- orthorhombic gadolinium indate [Pnma, No. 62]: DFT (r2SCAN) formation enthalpy -2.77 eV per atom
- tetragonal SnCd2SiP4 [I-4, No. 82]: r²SCANh formation enthalpy -0.24 eV per atom
- CsErCdTe3 [Cmcm]: HSEsol formation enthalpy -1.26 eV per atom
- cubic mercury indium sulfide [Fd-3m, No. 227]: r²SCAN+rVV10 formation enthalpy -0.65 eV per atom
- orthorhombic Y3O4Cl [Cmcm, No. 63]: DFT (r2SCAN) formation enthalpy -3.70 eV per atom
- orthorhombic Tl2Li2GeTe4 [Fmm2, No. 42]: r²SCAN+rVV10 formation enthalpy -0.54 eV per atom
- Dion–Jacobson layered perovskite Nb2LaCsO7: r²SCAN+rVV10 formation enthalpy -3.15 eV per atom
- hexagonal SnSmLi [P63mc, No. 186]: DFT (r2SCAN) formation enthalpy -0.77 eV per atom
- Ba2Sc2O5 [Pbam]: DFT (r2SCAN) formation enthalpy -3.43 eV per atom
- monoclinic Pt3Si: DFT (r2SCAN) formation enthalpy -0.53 eV per atom; vs experiment: Pt3Si (phase not stated): formation enthalpy = -211 kJ/mol (298 K)
- monoclinic WSn2O5 [P21/c, No. 14]: HSE06+D3 formation enthalpy -1.68 eV per atom
- Bi4Ge3O12 [I-43d]: DFT (r2SCAN) formation enthalpy -1.60 eV per atom
- cubic Al2Ti6O [Fm-3m, No. 225]: DFT (r2SCAN) formation enthalpy -0.91 eV per atom
- monoclinic TlAsO2 [Cc, No. 9]: r²SCAN+rVV10 formation enthalpy -1.17 eV per atom
- YCoCu [Imma]: DFT (r2SCAN) formation enthalpy -0.10 eV per atom
- Ag2MgGeS4 [I-4]: r²SCAN+rVV10 formation enthalpy -0.64 eV per atom
- tetragonal Rh5MgSc2B2 [P4/mbm, No. 127]: DFT (r2SCAN) formation enthalpy -0.88 eV per atom
- trigonal V2NH [P-3m1, No. 164]: DFT (r2SCAN) formation enthalpy -0.77 eV per atom
- tetragonal CoNaAs [P4/nmm, No. 129]: DFT (LDA) formation enthalpy -0.39 eV per atom
- Rb2Te2 [Pbam]: HSEsol formation enthalpy -0.94 eV per atom
- CaCu5-type Cu5Sr [P6/mmm, No. 191]: optB86b-vdW formation enthalpy -0.09 eV per atom
- rhombohedral Ti3O2 [R-3c, No. 167]: DFT (r2SCAN) formation enthalpy -2.26 eV per atom
- hexagonal hafnium nitride [P63/mmc, No. 194]: DFT (r2SCAN) formation enthalpy -1.95 eV per atom; vs experiment: HfN (B1, Fm-3m): formation enthalpy = -88.2 kcal/mol (298 K)
- tetragonal NbTi2O6 [P42/mnm, No. 136]: r²SCAN+rVV10 formation enthalpy -3.19 eV per atom